First-principles data

With r2SCAN, we obtain for ordered AlP0.5Sb0.5 (P3m1) (+3% [11-20] uniaxial strain) a lowest optical phonon at the zone centre (negative if imaginary) of 74.70 cm⁻¹, a mean lattice thermal conductivity at 300 K of 32.05 W/(m K), a lattice thermal conductivity across the c axis at 300 K of 36.85 W/(m K), a lattice thermal conductivity along the c axis at 300 K of 22.45 W/(m K) and a mean lattice thermal conductivity at 300 K with a single isotope of each element of 32.80 W/(m K). With PBEsol, we obtain for Al3As2Sb (P3m1) (at 4 GPa) (remark: without LO-TO splitting) a top optical phonon of 397 cm⁻¹. Calculations on LaAg2Al2 intermetallic (I4/mmm) (ε_biax = +0.75% in the (110) plane) with LDA yield a density of states within about 0.2 eV of the Fermi level of 0.653 states/eV per atom, an energy relative to the unstrained cell of 0.811 meV/atom and a mean in-plane stress, positive in tension of 0.848 GPa. Calculations on TiPd2 intermetallic (I4/mmm) (+1% [100] uniaxial strain) with vdW-DF2 yield a density of states within about 0.2 eV of the Fermi level of 0.723 states/eV per atom, a mean Fermi velocity of 2.888 10⁵ m/s and a uniaxial stress, positive in tension of -0.791 GPa. With LDA, we obtain for ZrMoS4 (zirconium molybdenum sulfide) (R3m) a computed band gap of 0.0 eV. Calculations on Ga3AlAsSb3 (P3m1) (-2% uniaxial strain along [11-20]) with r2SCAN yield a mean transverse strain of 0.437 %. Calculations on IST (In3SbTe2) (I4/mmm) with r2SCAN (remark: without LO-TO splitting) yield a top optical phonon of 125 cm⁻¹. Calculations on Ba2IrCu intermetallic (R3m) with optB88-vdW yield a lowest optical phonon at the zone centre (negative if imaginary) of 60.55 cm⁻¹. Calculations on WNb2Al9 (Fmmm) with PBEsol yield a volume of 15 Å³ per atom. Calculations on Y3ScC2 (R-3m) with PBEsol yield an energy of formation of -0.4 eV per atom. Calculations on hcp nickel with EAM (force field) yield a lowest optical phonon at the zone centre (negative if imaginary) of 137.5 cm⁻¹. With r2SCAN, we obtain for HfZnIn2 intermetallic (P4/mmm) an energy of formation of -0.2 eV per atom. Calculations on ordered Sn0.125Ge0.125Si0.75 (R3) with PBEsol yield an energy of formation of 0.2 eV per atom. With TPSS, we obtain for Sr2TaNbO7 (strontium tantalum niobium oxide) (Cm) (remark: doubtful: it includes the strain energy of another functional's geometry) an energy of formation of -3.0 eV per atom. With r2SCAN+D3(BJ), we obtain for InBiSb2Se2Te4 (Pm) (remark: doubtful: the gap is so narrow that the bands may be inverted) a hole mass (harmonic mean over directions) of 0.267 m_e. Calculations on MnNi3Ga2 intermetallic (P-3m1) with HSE06 (remark: doubtful) yield an energy of formation of -0.4 eV per atom. Calculations on RhAg2Ga intermetallic (P4/mmm) with HSE06 yield a density of states within about 0.2 eV of the Fermi level of 0.176 states/eV per atom and a mean Fermi velocity of 8.008 10⁵ m/s. With HISS, we obtain for BaMgAg intermetallic (P4/nmm) an elastic constant C33 of 23.94 GPa, an elastic constant C44 of 10.80 GPa, a Poisson's ratio (Hill average) of 0.314, a longitudinal speed of sound in a polycrystal of 2.723 km/s, a transverse speed of sound in a polycrystal of 1.420 km/s and an elastic Debye temperature of 147.2 K. Calculations on ordered LiSe0.75S0.25 (P3m1) with HLE16 yield a mean electron mass of 0.46 electron masses. Calculations on BeCd4Se5 (R3m) with PBEsol yield an energy of formation of -0.5 eV per atom. With r2SCAN+SOC, we obtain for B2 cobalt monosilicide (ε_biax = -2.25% in the (001) plane) a net moment of 0.4 μB per atom. Calculations on ZrSnSe2Te2 (C2/m) with optB88-vdW yield an energy of formation of -0.7 eV per atom. With WC, we obtain for ordered Ba0.5Ca0.5N2 (C2) (ε_biax = -3% in the (001) plane) a volume of 15 Å³ per atom. Calculations on GeNbSi2C3Sn (Cm) with r2SCAN (remark: without LO-TO splitting) yield a top optical phonon of 756 cm⁻¹.